DFT results

r2SCAN with HSE06 band edges predicts that interstitial Se in MgZn3Se4 (P-43m) (remark: further charges may be stable) has a no-phonon line energy for electron trapping by the defect in charge state +2 of 2.23 eV, a reorganization energy for electron capture by the q = +2 defect of 0.90 eV, a peak photon energy emitted if electron capture by the +2 charge state is radiative of 1.34 eV and an emission bandwidth at 300 K for electron capture by a center of charge +2 of 0.52 eV.
r2SCAN with HSE06 band edges predicts that N at the Se position in trigonal BaO2Se2SrZn2 (P3m1, No. 156) (Wyckoff position 1b at (1/3, 2/3, 0.21)) has a no-phonon line energy for electron trapping by the defect in charge state 0 of 2.08 eV, a reorganization energy for electron capture by the q = 0 defect of 0.82 eV, an average vibrational quantum for electron capture by a centre of charge 0 of 32 meV, a lower bound on the Huang–Rhys factor S for electron capture in charge state 0 of 25.5, a classical barrier for electron capture by multiphonon emission at a center of charge 0 of 0.48 eV and a peak photon energy emitted if electron capture by the 0 charge state is radiative of 1.26 eV.
r2SCAN with HSE06 band edges predicts that Al on Ti's site in BaTiF6 (R-3m) (remark: further charges may be stable) has a no-phonon line energy for electron trapping by the defect in charge state 0 of 3.91 eV, a reorganization energy for electron capture by the q = 0 defect of 2.49 eV, an average vibrational quantum for electron capture by a centre of charge 0 of 56 meV, a lower bound on the Huang–Rhys factor S for electron capture in charge state 0 of 44.2, a classical barrier for electron capture by multiphonon emission at a center of charge 0 of 0.20 eV and a peak photon energy emitted if electron capture by the 0 charge state is radiative of 1.42 eV.
r2SCAN+rVV10 with HSE06 band edges gives Li at the Hg position in rhombohedral Cd3Cl8Hg (R-3m, No. 166) (remark: further charges may be stable) a no-phonon line energy for electron trapping by the defect in charge state 0 of 2.58 eV, a reorganization energy for electron capture by the q = 0 defect of 1.54 eV, an average vibrational quantum for electron capture by a centre of charge 0 of 26 meV, a lower bound on the Huang–Rhys factor S for electron capture in charge state 0 of 59.3, a classical barrier for electron capture by multiphonon emission at a center of charge 0 of 0.18 eV and a peak photon energy emitted if electron capture by the 0 charge state is radiative of 1.04 eV.
r2SCAN with HSE06 band edges gives an O-site vacancy in double perovskite O6SbScSr2 (P21/c, No. 14) (4e Wyckoff site, (x, y, z) = (0.31, 0.23, 0.03)) (remark: further charges may be stable) a no-phonon line energy for electron trapping by the defect in charge state +1 of 3.08 eV, a reorganization energy for electron capture by the q = +1 defect of 1.30 eV, an average vibrational quantum for electron capture by a centre of charge +1 of 60 meV, a lower bound on the Huang–Rhys factor S for electron capture in charge state +1 of 21.8, a classical barrier for electron capture by multiphonon emission at a center of charge +1 of 0.61 eV and a peak photon energy emitted if electron capture by the +1 charge state is radiative of 1.78 eV.
r2SCAN+rVV10 with HSE06 band edges predicts that an Al-on-Ca antisite defect in tetragonal Al2CaTe4 (P4/nbm, No. 125) has a zero-phonon line (ZPL) for hole capture at q = -1 of 1.00 eV, a lattice reorganization energy λ (h⁺ capture, initial q = -1) of 0.44 eV, an average vibrational quantum for hole capture by a center of charge -1 of 10 meV, a Huang–Rhys factor S (lower bound, hole capture, q = -1) of 43.1, a classical activation barrier to radiationless hole capture at a centre of charge -1 of 0.18 eV and a free-to-bound emission peak (radiative hole capture, initial q = -1) of 0.56 eV.
r2SCAN with HSE06 band edges gives Cr at the Zn position in monoclinic AgGaS3Zn (Cm, No. 8) a no-phonon line energy for electron trapping by the defect in charge state +1 of 1.37 eV, a reorganization energy for electron capture by the q = +1 defect of 0.27 eV, an average vibrational quantum for electron capture by a centre of charge +1 of 34 meV, a lower bound on the Huang–Rhys factor S for electron capture in charge state +1 of 8.0, a classical barrier for electron capture by multiphonon emission at a center of charge +1 of 1.11 eV and a peak photon energy emitted if electron capture by the +1 charge state is radiative of 1.10 eV.
r2SCAN with HSE06 band edges predicts that an O-site vacancy in orthorhombic B5IO9Ra2 (Pnn2, No. 34) (4c lattice site at (0.23, 0.3, 0.05) in reduced coordinates) (remark: further charges may be stable) has a zero-phonon line (ZPL) for hole capture at q = 0 of 3.04 eV, a lattice reorganization energy λ (h⁺ capture, initial q = 0) of 2.36 eV, an average vibrational quantum for hole capture by a center of charge 0 of 83 meV and a classical activation barrier to radiationless hole capture at a centre of charge 0 of 0.05 eV.